The (001) face of Li<sub>4</sub>NH (I4<sub>1</sub>/a, #88) (slab thickness = 4.9 Å) was studied in WC, where its ionization potential equals 2.51 eV.